We ran the study of doping limits (r2SCAN, against HSE06's band edges) on Tl2Ca3Cl8 (space group R-3m, No. 166) and found that its CBM energy minus n-type Fermi-level pinning energy is 1.75 eV.

When SrAu2As4 (space group Fddd, No. 70) is calculated with the study of doping limits (r2SCAN, against HSE06's band edges), the CBM energy minus n-type Fermi-level pinning energy is -0.37 eV.

When AgCd2GaO4 (space group I-42m, No. 121) is calculated with the study of doping limits (r2SCAN, against HSE06's band edges), the CBM energy minus n-type Fermi-level pinning energy is -0.97 eV and the E_pin(p-type) − E_VBM is 1.51 eV.

We ran the study of doping limits (r2SCAN, against HSE06's band edges) on In2SnTe (space group I-42d, No. 122) and found that its CBM energy minus n-type Fermi-level pinning energy is -0.53 eV and its E_pin(p-type) − E_VBM is 0.12 eV.